1. a-Al2O3 with a surface OH coverage of 7.2 per nm², reaction O-H* + Mo(NMe2)4 → O-Mo(NMe2)3* + HNMe2 (Mo(NMe2)4 = tetrakis(dimethylamido)molybdenum) at a full inhibitor layer of bis(dimethylamino)dimethylsilane (bound by SiMe2(NMe2)2 + H* → SiC4H12N* + C2H7N; 1.8 per nm²), less one molecule per cell,, 1.11 nm² periodic slab, gas held at 10 Pa: transition-state theory on rev-vdW-DF2//r²SCAN+rVV10 (remark: not checked against measurements; its electronic state is in doubt; one patch of a glass that a learned potential made; the slab has a lower form; with estimated vibrations) Arrhenius activation energy of desorption of the gaseous product (250 °C) 0.71 eV, log10 of the rate constant of desorption of the gaseous product in s⁻¹ (250 °C) 12.0
2. Cu (111), bare, MoO2Cl2 adsorbed on a full inhibitor layer of acetic acid (bound by AcOH → C2H3O2* + ½ H2; 6.7 per nm²), less one molecule per cell,, 1.48 nm² periodic slab, gas held at 10 Pa: transition-state theory on rev-vdW-DF2//r²SCAN+rVV10 (remark: not checked against measurements; it binds more strongly between the inhibitors; rates may be too high at low temperature; with estimated vibrations) log10 of the equilibrium fractional coverage by the intact molecule, ignoring reactions (400 °C) -9.6
3. adsorbed Si3H8 on Co/Si-terminated CoSi(100): detailed balance with unit sticking on rev-vdW-DF2 (remark: this method missed its lab check on binding energies; an adsorbate has partly split; some starts fell apart, so it may be short-lived) log10 of the desorption rate constant in s⁻¹ (200 °C) -17.5, log10 of the desorption rate constant in s⁻¹ (300 °C) -11.1, log10 of the desorption rate constant in s⁻¹ (400 °C) -6.6
4. Ni(cyclo[CCHCHCHCH])(CH2CHCH2) adsorbed on Al/Ni-terminated NiAl(110) precovered with 0.6 Ni(Cp) per nm², 1.64 nm² surface supercell: r²SCAN+rVV10//rev-vdW-DF2 (remark: the same calculation in rev-vdW-DF2 missed its lab check on clean surfaces) formation energy (against Ni(s), CH4(g) and H2(g)) 9.62 eV